Simulation summary

Crystal, Space group, Theory, Result
F5 Fe1 Mg1, P2₁/c, r2SCAN+U, formation energy -3.1 eV/atom
Li3 Na1 O6 Te1 Zn1, C2, r2SCAN, nearest neighbours (Te–O) 1.93 Å; nearest neighbours (Li–O) 2.06 Å; nearest neighbours (Zn–O) 2.07 Å; nearest neighbours (Na–O) 2.24 Å
Ag3 Cl8, C2/m, r2SCAN+rVV10, formation energy -0.5 eV/atom
MgZrN2, I41/amd, r2SCAN, bulk modulus 198 GPa
Ca2AgTaO6, P21/m, r2SCAN, hydrostatic bulk modulus 103 GPa
Ta3Nb8, C2/m, r2SCAN, mean Bader charge (Ta) -0.13 e; mean Bader charge (Nb) 0.05 e
C₁₈H₁₄MnN₈O₄, P1̄, r2SCAN+rVV10, gap slope with pressure -222 meV/GPa; theoretical gap slope with log volume 2.36 eV; theoretical least direct gap slope with log volume 2.44 eV; log moment slope with log volume -0.05; hydrostatic bulk modulus 10.6 GPa
Nb3 Sn1 V8, P3m1, r2SCAN, mean Bader basin volume (Nb) 17.1 Å³; mean Bader basin volume (V) 13.6 Å³; mean Bader basin volume (Sn) 22.2 Å³
Co3Ta4Se12, P-1, r2SCAN+rVV10, net magnetic moment 0.1 μB/atom
Co2 Ge2 La3, Immm, r2SCAN, "electrons per atom (filled shells, Ge 4s) 1.4; band centre from the Fermi level (filled shells, Ge 4s) -8.38 eV; electrons per atom (filled shells, Ge 4p) 3.1; band centre from the Fermi level (filled shells, Ge 4p) -2.16 eV"
ordered Ba₀.₅Ca₀.₅MgGe, P3̄m1, r2SCAN, theoretical band gap 0.0 eV
Al1 Ge2 Nd1 O7, P2₁/c, r2SCAN, volume 12 Å³/atom
Ga1 Pt4 Si3 Sr2, P4̄m2, r2SCAN, shear modulus 36.4 GPa; Young's modulus 99.5 GPa; Poisson ratio 0.37; density 9.89 g/cm³; hydrostatic bulk modulus 124 GPa; universal anisotropy index 1.8
Sc2TaRh5B2, P4/mbm, r2SCAN, states at Fermi level with spin-orbit coupling 0.31 per eV per atom; cohesive energy with spin-orbit coupling 6.27 eV/atom
Ca2Rh2Zn, C2/c, r2SCAN, colour CIELAB (L*) 76; colour CIELAB (a*) 0.00; colour CIELAB (b*) 1; colour CIELAB (C*) 1
Cs1 K2 O8 P2 Sc1, P3̄m1, r2SCAN, field gradient Vzz (P) -2.60 ×10²¹ V/m²; field gradient's asymmetry (P) 0.00
LaNiIn4, Pmma, r2SCAN, permittivity at 633 nm (ε1) -8.2; permittivity at 633 nm (ε2) 24
ordered ZnSiAs₁.₅P₀.₅, C2, r2SCAN, "band centre from the valence band top (filled shells, As 4p) -3.05 eV; electrons per atom (filled shells, P 3p) 4.1; band centre from the valence band top (filled shells, P 3p) -3.46 eV"
Ba4AuN, Cmcm, r2SCAN, states at the Fermi level 0.58 per eV per atom
CH₆GeI₃N₃, P2₁/c, r2SCAN+rVV10 shifted to the HSE06 gap, refractive index at long wavelengths 2.12; electronic permittivity 4.48; refractive index at 589 nm 2.24; birefringence at long wavelengths 0.029; birefringence at 589 nm 0.043; Abbe number 12
Cs3 O4 Pt1, I4/mmm, r2SCAN with spin–orbit coupling, magnetic anisotropy constant 14.6 MJ/m³; magnetic anisotropy energy 17 meV per magnetic atom
Y3NiIn2Ga3, P-62m, r2SCAN, volume 21 Å³/atom
As2 Ba1 Ca1 Mg1, Cmc2₁, r2SCAN+rVV10, elastic constant (C44) 25.0 GPa; elastic constant (C55) 33.4 GPa; elastic constant (C66) 43.4 GPa
In3 La1 Pt2, P6/mmm, r2SCAN, reflectance (450 nm) 42 %; reflectance (550 nm) 49 %; reflectance (633 nm) 57 %; reflectance (650 nm) 57 %
C₁₀H₁₀O₇, P1̄, r2SCAN+rVV10 shifted to the HSE06 gap, onset of direct absorption at 1 per μm 4.76 eV; theoretical onset above band gap 0.22 eV; onset of direct absorption at 10 per μm 4.85 eV; direct absorption at 589 nm 0.00 per μm; efficiency of an ideal solar cell 0.5 μm thick by direct absorption 0.0 %
Ge3 Mn5, P6₃/mcm, r2SCAN, states at the Fermi level 0.41 per eV per atom
(VO)₃(AsO₄)₂·2H₂O, P1̄, HSE06, theoretical band gap 2.8 eV
Ba2MgPt2Sn3, Cm, r2SCAN, mean interband ε2 from 800 to 2500 nm 34
Mg5 Pt6 Ti1, Immm, r2SCAN, states at the Fermi level 0.28 per eV per atom
Cr1 O8 P2 V1, P1, r2SCAN+U shifted to the HSE06 gap, theoretical onset above band gap 0.05 eV; onset of direct absorption at 10 per μm 3.89 eV; direct absorption at 589 nm 0.00 per μm; efficiency of an ideal solar cell 0.5 μm thick by direct absorption 10.9 %
Co1 H4 Y1, Cmcm, r2SCAN, net magnetic moment 0.0 μB/atom
BaCaZnP2, Cmc21, r2SCAN+rVV10, energy above hull 91 meV/atom; cohesive energy 3.72 eV/atom; density 3.83 g/cm³